First-principles data

crystal  system  method  remark  mean F-Ti ICOHP (added F bonded to 1 Ti) [eV]  mean F-Ti bond order ICOBI (added F bonded to 1 Ti)
initially bare anatase TiO2(101), after adsorbing 7.8 HF per nm²  1.16 nm² cell  r2SCAN+rVV10  a rebuilt layer, which a real surface needn't reach; from a provisional projection  -5.22  0.73